Simulation summary

Ge3NO4F3 (space group R3); rev-vdW-DF2; E$_{onset}$ (α = 10 μm⁻¹) 4.247 eV; reflectance R at λ = 589 nm 11.98 %; RI at 589 nm 2.059; k at 589 nm 0.020; RI at 193 nm 1.792; k at 193 nm 0.954
Mn6 Mo1 Si3 W2 (space group C2/m); BEEF-vdW; ΔH$_{f}$ -0.24 eV per atom